Calculated properties

Within MACE-MPA-0 (machine-learned potential), ordered TaGe0.5Si1.5 [Cm] is found to have a B0 of 166 GPa.
La5Ag [P4/mmm] ((110) biaxial strain, ε = +3%) was studied in r2SCAN, where its N(E) within ~0.2 eV of EF equals 1.501 states/eV per atom, its E_strain equals 6.212 meV per atom and its direction-averaged in-plane stress σip (positive for tension) equals 0.914 GPa.
Within r2SCAN, ordered Mg0.25Cd0.5Hg0.25S [Pm] (uniaxial [001] strain of +2.4%, laterally clamped) is found to have a lowest optical phonon frequency at Γ (imaginary shown as negative) of 29.70 cm⁻¹, an average high-frequency dielectric constant of 5.492 and a directionally averaged long-wavelength refractive index of 2.344.
Cd5Cu [Pmmm] was studied in r²SCAN+D4+SOC, where its atomic volume equals 19 Å³ per atom.
Within OFR2, Y4Te3S4 [C2/m] ([100]–[010] shear strain: +2.4%) is found to have a calculated smallest direct gap of 1.598 eV.
Within r²SCAN+D3(BJ), RbTaOI4 [C2] is found to have a mean nearest-neighbor distance dNN(I) of 2.778 Å.
Within HSE06, KLa2TaS4O2 [P-1] is found to have a calculated bandgap of 2.4 eV.
Within r²SCAN+rVV10, BaSnTe [P-6m2] is found to have a calculated bandgap of 0.0 eV.
tetragonal SrCuO2 was studied in MS-PBEl, where its atomic volume equals 14 Å³ per atom.
LaAg2Zn [R-3m] was studied in PBEsol, where its atomic volume equals 22 Å³ per atom.
Within HSE06, HfCoCuSi2 [I-4m2] is found to have an E_form of -0.4 eV/atom.
Within HSE06, BaMgTl2Cl6 [R-3] is found to have an atomic volume of 32 Å³ per atom.
Mo2CuRh [I4/mmm] (fixed Mo2IrRh cell) was studied in PBEsol, where its N(E) within ~0.2 eV of EF equals 1.317 states/eV per atom, its average electron speed at the Fermi level equals 2.816 10⁵ m/s, its direction-averaged Drude plasma frequency equals 5.585 eV, its basal-plane Drude plasma energy ħω_p equals 5.912 eV, its intraband plasma energy for polarisation parallel to the c axis equals 4.863 eV and its directionally averaged resistivity–mean free path product equals 6.768 10⁻¹⁶ Ω m².
Within HSE06, ZrNbFe2 [P4/mmm] (remark: doubtful) is found to have an atomic volume of 17 Å³ per atom.
YPd2Ge2 [I4/mmm] (-0.5% uniaxial strain parallel to [100]) was studied in r2SCAN (remark: without LO-TO splitting), where its highest Γ-point phonon frequency equals 263 cm⁻¹.
Cu6AsN [Fm-3m] was studied in SOGGA11, where its E_form equals 0.4 eV/atom.